Compound, Space group, System, Method, Remark, Result
"amorphous multicomponent oxide with In, Ga and Zn cations in a mole ratio of 1:3:2", -, "O atom (neighbours Ga at 1.84 Å (which has 4 O), Zn at 1.90 Å (3 O), Zn at 2.13 Å (4 O), In at 2.37 Å (6 O); 3.01 Å from the defect) at an O vacancy (charge +2; the missing O was bonded to 1 In, 1 Ga and 1 Zn; nearest metals Zn at 2.4 Å, In at 2.9 Å, Ga at 3.2 Å, Ga at 3.3 Å and Ga at 3.4 Å), spectrum broadened by 1 eV, photon energies calibrated using the experimental ZnO peak", r2SCAN with a full core hole, such values missed their lab check; a learned potential made the glass, O K-edge absorption onset at a cross section of 0.25 Mb 532.50 eV; normalized first moment of the O K-edge XAS spectrum over 528–548 eV 538.45 eV; photon energy hν of the single maximum in the O K-edge photoabsorption cross-section 534.9 eV
F_O defect in a-Ga-Zn-O (Ga/Zn = 1/1), -, "O site originally coordinated by two Ga (1.86, 1.87 Å) and one Zn (1.93 Å), Fermi level at the CBM, referenced to ½F2 and ½O2", DD-PBE0, a learned potential made the glass; not checked against measurements; one site in one model, "defect formation energy, q = +1 -0.09 eV"
Co replacing Cu at the Σ5 [001](310) symmetrical tilt boundary of fcc Cu, -, "boundary decorated with one Co atom per 0.20 nm², elongated along its normal at 0 K with the cross-section held fixed, bicrystal cell of 40 sites, smallest width 3.6 Å, interboundary distance 12 Å", RPBE, "not checked against measurements; less sure, as a step didn't converge; the boundary with Co gave way in part first, so it may depend much on the loading steps; too small to tell from the scatter between runs", theoretical tensile strength change compared with the solute-free boundary 5.3 %
rhodium, "Fm-3m, #225", "random distribution of W on the Rh sublattice, defect-to-lattice-site ratio 12.0:100", r2SCAN on PBEsol geometries, -, density of states at the Fermi level 1.0 states/(eV atom)